Computed values

Formula; System; Functional; Remark; Thermochemical onset at 0 K [eV]
gas-phase dissociative electron attachment e⁻ + n-Si4H10 → SiH3SiHSiH2SiH3⁻ + H; parent molecule: tetrasilane; r2SCAN-D4//ωB97X-D3(BJ); not checked against measurements; 1.27
gas-phase dissociative ionization e⁻ + IrCp(CO)(PH3) → Ir(CO)(PH3)⁺ + Cp + 2 e⁻; -; PBE0-D3(BJ)//ωB97X-D3(BJ); not checked against measurements; 11.49